Calculated properties

indium gallium zinc oxide (space group P2/m, No. 10), missing O atom, cation-ordered structure, O site coordinated by 3 In + 1 Zn, average distance 2.12 Å, total magnetic moment 1 μB for q = +1 and 0 μB for q = 0, metastable configuration for q = 0
functional: HSE06 hybrid DFT
remark: one charge is never the lowest (negative U); one vibration describes it poorly; such barriers missed their lab check, and real ones can be far lower
electron capture barrier Eb (classical, CCD, initial charge state q = +1): 0.04 eV
non-radiative electron-capture barrier by Marcus theory, starting from charge state +1: 0.05 eV
classical activation energy for hole capture at charge 0, from the CC diagram: 0.46 eV
Eb (Marcus), hole capture, q = 0: 0.48 eV